Computed values

ωB97M-V/SMD//B3LYP-D4 with no outer waters run on GeF5(OH)²⁻ ion in water solution, octahedral coordination, spin singlet finished: smallest Ge–F Wiberg bond index (WBI) = 0.49, greatest Wiberg index W(Ge–F) = 0.50, Wiberg bond index (WBI) between Ge and the hydroxo ligand = 0.62